Calculated properties

DFT (PBEsol) run on (0001)-oriented dhcp Al surface [P6_3/mmc], 11.7 Å thick layer finished: average DOS within approximately ±0.2 eV of the Fermi level = 0.438 states/eV per atom
DFT (LDA) run on (0 0 1)-oriented rock salt HfC surface, 11.5 Å thick layer finished: average DOS within approximately ±0.2 eV of the Fermi level = 0.151 states/eV per atom
DFT (PBEsol) run on (1 1 0)-oriented CuAu-type BiNa surface, 4.8 Å thick layer finished: average DOS within approximately ±0.2 eV of the Fermi level = 0.329 states/eV per atom
DFT (PBE) run on (1 0 0)-oriented Mo3Ti2 surface [C2/m], 19.0 Å thick layer finished: average DOS within approximately ±0.2 eV of the Fermi level = 1.064 states/eV per atom
PW91 run on (1 1 1)-oriented CdAu3 surface [Pm-3m], 9.7 Å thick layer (remark: doubtful) finished: average DOS within approximately ±0.2 eV of the Fermi level = 0.298 states/eV per atom
DFT (PBEsol) run on (0 0 1)-oriented FeB-type TiSi surface [Pnma], 7.4 Å thick layer finished: average DOS within approximately ±0.2 eV of the Fermi level = 1.048 states/eV per atom
DFT (PBEsol) run on AgAu, (11-20)-cut slab, thickness ≈ 7 Å, Zn substituted for the outermost Ag (remark: doubtful) finished: average DOS within approximately ±0.2 eV of the Fermi level = 0.308 states/eV per atom
DFT (PBEsol) run on Al2Cu3 [C2/m] finished: average DOS within approximately ±0.2 eV of the Fermi level = 0.201 states/eV per atom
DFT (PBE) run on (11-20)-oriented hcp Ag surface [P6_3/mmc], 5.7 Å thick layer finished: average DOS within approximately ±0.2 eV of the Fermi level = 0.377 states/eV per atom
DFT (r2SCAN) run on Ti2CN [C2/m] finished: average DOS within approximately ±0.2 eV of the Fermi level = 0.316 states/eV per atom
DFT (LDA) run on Ag2LiGe, (110)-cut slab, thickness ≈ 9 Å, Pd substituted for the outermost Ag finished: average DOS within approximately ±0.2 eV of the Fermi level = 0.333 states/eV per atom
DFT (PBE) run on rutile VO2 [P42/mnm], (001) surface, 7.0 Å film finished: average DOS within approximately ±0.2 eV of the Fermi level = 0.450 states/eV per atom, near-E_F spin polarization = 90.01 %, highest spin magnetic moment among all atomic sites = 0.688 Bohr magnetons
rSCAN run on ZrTe2 [P-3m1], atomically thin sheet, 2L finished: average DOS within approximately ±0.2 eV of the Fermi level = 0.268 states/eV per atom
WC run on (1 0 0)-oriented NbTaN2 surface [Imm2], 5.9 Å thick layer finished: average DOS within approximately ±0.2 eV of the Fermi level = 0.556 states/eV per atom
DFT (PBEsol) run on (11-20)-oriented NiSi2 surface [P-3m1], 5.7 Å thick layer (remark: doubtful) finished: average DOS within approximately ±0.2 eV of the Fermi level = 0.296 states/eV per atom
DFT (PBEsol) run on (11-20)-oriented GeSiCSn surface [R3m], 5.6 Å thick layer finished: average DOS within approximately ±0.2 eV of the Fermi level = 0.426 states/eV per atom